HSE06 (partly with r2SCAN force constants) + T-matrix gives a vacancy on C's site in 4H-silicon carbide (4H polytype, hexagonal (h) C site, charge +2) (remark: not checked against measurements; the defect's scattering is probably a little low; a weak resonance can come from the cell's size; from a small supercell, whose images affect the defect strongly; a lower structure may have been missed; this charge state may not be the stable one) a resonant phonon-scattering frequency of 5.4 THz.